{"formula": "decomposition of SiCl₄* to SiCl₃* + Cl* over silicon-terminated TaSi₂(101̄2) with preadsorbed fluorine (15.7 atoms/nm²)", "case": "1.53 nm² cell", "xc": "rev-vdW-DF2", "remark": "this method missed its lab check on clean surfaces' barriers; the layer has a lower arrangement that the search missed; the barrier may be far too high, as the path may not begin at the reactant's lowest pose; the surface itself rearranges; counts from the reactant's rearranged layer; the top may be too high, as its layer is in a higher form than the reactant's; the search may have missed a lower arrangement of the layer; may include a further rebuilding of the surface; it binds differently on the clean surface", "transition-state energy relative to that on the clean surface, both referenced to the gas phase [eV]": 1.68}
{"formula": "reaction Al(C2H5)(EtCp)* → Al(EtCp)* + C2H5* on Al-terminated NiAl(100)", "xc": "optB88-vdW//rev-vdW-DF2", "remark": "this method puts whole depositions too far uphill; an adsorbate's ring lies on the surface, and has nearly left its metal", "reaction energy with each species adsorbed separately [eV]": -0.39}
{"formula": "Rh(110) slab with a single Nb-for-Rh substitution at 5.2 Å depth", "xc": "rev-vdW-DF2", "Nb height above the topmost atoms of the clean surface [Å]": -5.24, "off-centre displacement of the niobium atom [Å]": 0.01, "distance from the niobium atom to its nearest rhodium neighbor [Å]": 2.67, "q_Bader(Nb) [e]": 1.40, "max. host atom displacement [Å]": 0.07}
{"formula": "reaction Co(acac)3* → Co(CH3C(O)CHC(CH2)O)(acac)2* + H* on Si-terminated CoSi2(111) precovered with 4.0 I per nm²", "case": "1.49 nm² cell, acac: acetylacetonate", "xc": "optB88-vdW//rev-vdW-DF2", "remark": "the same calculation in rev-vdW-DF2 missed its lab check on clean surfaces' barriers; it binds differently on the clean surface", "transition-state energy relative to that on the clean surface, both referenced to the gas phase [eV]": 0.38}
{"formula": "amorphous InZnO_x (In/Zn = 1/3)", "case": "O atom (bonded to 1 In and 3 Zn; 2.95 Å from the defect) at two interstitial H from a split H2 (charge 0; as one H on metal and a hydroxyl; the metals nearest to either H are Zn at 1.6 Å, Zn at 1.7 Å, Zn at 2.5 Å, Zn at 2.5 Å and In at 2.7 Å)", "xc": "DFT-r2SCAN", "remark": "not checked against measurements; a learned potential made the glass; includes a lasting rearrangement of the glass; with the core hole its sign may differ", "O 1s binding energy shift in the initial-state approximation, relative to the O mean in the pristine film [eV]": -0.48, "initial-state O 1s core-level shift (CLS) from the same atom's binding energy in the pristine structure [eV]": -0.14}
{"formula": "lone Ta adatom on biaxially stretched graphene (3% tensile strain)", "xc": "DFT-PBEsol", "remark": "the same calculation in r2SCAN+rVV10 missed its lab check on barriers; a closer site of lower spin may have been missed; assumes that the spin changes freely along the path", "lowest hopping diffusion barrier [eV]": 0.899}
{"formula": "Sn (elemental tin)", "sg": "I4₁/amd", "case": "white-tin-type structure, in shear on (010) along [100], other stresses relaxed", "xc": "DFT-r2SCAN", "smallest tin–tin separation at maximum stress between atoms that were neighbours at zero strain [Å]": 3.08, "longest Sn–Sn bond length at peak stress (bonds as defined in the unstrained crystal) [Å]": 3.17}
{"formula": "Mo (molybdenum)", "sg": "Im3̄m", "case": "W_Mo-C_i pair, 108-site supercell, 3.54 Å apart, sharing 2 host neighbours, C beside 6 Mo", "xc": "RPBE on rescaled r2SCAN geometries", "remark": "not checked against measurements", "binding energy E_b (positive values indicate an attractive interaction) [eV]": -0.005}